r2SCAN+rVV10 run on W (110), bare, reaction Hf(MeCp)2Me(OMe) → Hf(MeCp)2(OMe)* + Me* (Hf(MeCp)2Me(OMe) = methoxo(methyl)bis(methylcyclopentadienyl)hafnium) at a full inhibitor layer of acetylacetone (enol) (bound by Hacac → C5H7O2* + ½ H2; 2.7 per nm²), less one molecule per cell,, surface cell area 1.48 nm² (remark: not checked against measurements) finished: reaction energy (from the separated reactants to the adsorbed products) = -0.54 eV
LAK run on fcc metallic lithium (remark: not checked against measurements) finished: product ρλ of resistivity and mean free path (constant mean free path) = 9.64 ×10⁻¹⁶ Ω m²
LDA run on perovskite TbScO3, stress-free, space group Pnma, pseudocubic axes a ≤ b ≤ c (remark: the same calculation in PBEsol on the r2SCAN+rVV10 structure missed its lab check) finished: optical permittivity along a = 4.65, optical permittivity along b = 4.93, optical permittivity along c = 4.93
HSE06-D3(BJ)//r2SCAN+rVV10 run on bare Cu₂O(111) surface, reaction Cu* + Al(CH3)3(g) → [1 Al in Cu's place, with 2 CH3 adsorbed]* + Cu(CH3)(g) at a top Cu atom (originally bonded to 1 O), 1.24 nm² supercell (remark: not checked against measurements) finished: reaction energy of the conversion = -1.90 eV
r2SCAN + transition-state theory with r2SCAN vibrations run on adatom of aluminum on Al₃Lu(100) (AuCu3 structure type) with both Al and Lu in the top layer, unreconstructed surface, lowest-energy termination (remark: this method missed its lab check on pure metals' adatoms) finished: log10 of the defect's own diffusion coefficient in cm²/s at 300 °C = -4.8, log10 of the surface mass-transport diffusivity δD in cm³/s at 100 °C (stoichiometric crystal) = -27.3, log10 of the surface mass-transport diffusivity δD in cm³/s at 300 °C (stoichiometric crystal) = -21.2, log10 of the surface mass-transport diffusivity δD in cm³/s at 400 °C (stoichiometric crystal) = -19.5
ωB97X-D3(BJ) run on the gas-phase insertion VOCl3 + SiH2 → VO(SiH2Cl)Cl2 (remark: a species has a lower, rearranged form) finished: V-Cl distance (broken bond, in the product) = 3.64 Å, V-Cl Mayer bond order (broken bond, in the product) = 0.04, V-Si distance (new bond in the product) = 2.43 Å, V-Si Mayer bond order (new bond in the product) = 0.88, Si-Cl distance (new bond in the product) = 2.04 Å, Si-Cl Mayer bond order (new bond in the product) = 1.16
optB88-vdW//rev-vdW-DF2 run on reaction Rh(acac)3* → Rh(CH3C(O)CHC(CH2)O)(acac)2* + H* on Rh(111) precovered with 3.8 NH per nm², 1.57 nm² cell, acac: acetylacetonate (remark: the same calculation in rev-vdW-DF2 missed its lab check on clean surfaces' barriers; any barrier to entering the layer is left out) finished: energy of the transition state relative to the gas-phase reactant = -0.94 eV
CCSD(T)//ωB97X-D3(BJ) run on gas-phase dissociation AsH2Ph → AsHPh + H (remark: not checked against measurements) finished: bond dissociation energy at 0 K = 2.96 eV
r2SCAN+rVV10 run on hydrogenated amorphous silicon carbide (SiC:H) with 42% H (modelled as Si40C44H60), reaction Si-H + H2 → Si-H + H2 of one molecule with one Si-H bond, at one 1.48 Å bond picked as typical, with the attacked Si bonded to H at 1.48, C at 1.85, C at 1.87 and C at 1.89 Å, and the leaving H to 1 Si, with the molecule beside it, before it reacts (remark: the glass is a bond-switching model) finished: distance from the attacked Si to the leaving H = 1.48 Å, distance from the attacked Si to the molecule's attacking H = 4.01 Å, distance from the molecule's attacking H to the transferred H = 0.75 Å, distance from the leaving H to the transferred H = 3.65 Å
HSE run on freestanding monolayer 2H-WS₂ with NH at the S site (remark: not checked against measurements) finished: formation energy when neutral (from N2 gas, H2 gas and α-S) = 0.13 eV
B2GP-PLYP-D3(BJ)//ωB97X-D3(BJ) run on the gas-phase dissociative electron attachment e⁻ + GeF2(NH2) → GeF2⁻ + NH2 (remark: not checked against measurements) finished: thermochemical threshold energy at 0 K = 0.64 eV
r2SCAN+rVV10 run on HF/α-quartz SiO₂(0001) (bare, Si–O–Si-terminated), molecular adsorbate, areal density 0.70 nm⁻² finished: deformation energy of the surface = 0.02 eV, deformation energy of the adsorbate = 0.01 eV, interaction energy of the deformed adsorbate and surface = -0.29 eV, nonlocal dispersion term of the adsorption energy = -0.06 eV, zero-point energy change on adsorption = 0.06 eV, highest harmonic wavenumber of the adsorbate = 3882 cm-1